crystal	space group	case	theory	density of states within about 0.4 eV of the Fermi level [states/eV per atom]
orthorhombic yttrium gold silicide (YAuSi)	No. 62	neutral interstitial O atom (O_i), 24-atom cell	DFT (r2SCAN)	0.311
triclinic Ge4 Si5 Sn3	No. 1	-	optB86b-vdW	0.108
ZrPt6Zn5	C2/m	neutral Zn vacancy (site 2 of 3), 36-atom cell	DFT (PBEsol)	0.266
YPd5Ga	P4/mmm	neutral Ga interstitial, 28-atom cell	DFT (r2SCAN)	0.210